Calculated properties

Cu$_{2}$GaAl$_{2}$ (space group P$\bar{3}$m1, no. 164) | r²SCAN | shear modulus μ: 43 GPa | elastic modulus: 113 GPa